According to DFT-PBEsol, cubic Al-Sc compound Al3Sc (Pm-3m) (L1₂, (110) plane, [1-10] shear direction, other stresses zero) (remark: not checked against measurements) has an engineering shear strain at peak shear stress of 18.6 %.